DFT results

Task: estimate the DFT (r2SCAN) result for α-Si3N4.
Answer: formation enthalpy -1.28 eV/atom
When Si3N4 (P31c) is measured, the formation enthalpy is -828.9 kJ/mol (α).

Task: estimate the DFT (r2SCAN) result for HfB2O5 (011) (space group P21/c).
Answer: IP 7.33 eV

Task: estimate the DFT (r2SCAN) result for KNaNb2O6 (space group R3).
Answer: maximum electromechanical coupling coefficient k_t² 55.4 %, piezoelectric coefficient e33 along the direction of its maximum 7.72 C/m², g33,max 107.6 mV m/N, hydrostatic piezoelectric coefficient dh 18.8 pC/N, minimum principal strain per unit electric field along the polar axis 3.0 pC/N and maximum thickness-shear electromechanical coupling coefficient k² 92.3 %

Q: What does hybrid DFT (HSE06) give for β-Zn2P2O7 (space group C2/m)?
A: The formation enthalpy is -2.10 eV/atom.
Measurements on Zn2P2O7 (C2/c) find a formation enthalpy of -600 kcal/mol (single crystal, 298.15 K).